DFT results

[optB88-vdW] Sr2Pd3InSn4 in No. 115, neutral V_Pd defect (8-fold site), 30-atom cell, chemical potentials of the pure elements (remark: doubtful: it includes the strain energy of another functional's geometry): formation enthalpy = 1.07 eV
[DFT-r2SCAN] Al3Ga3NP3As2 in No. 6: average Ga nearest-neighbor distance = 2.141 Å, average Al nearest-neighbor distance = 2.249 Å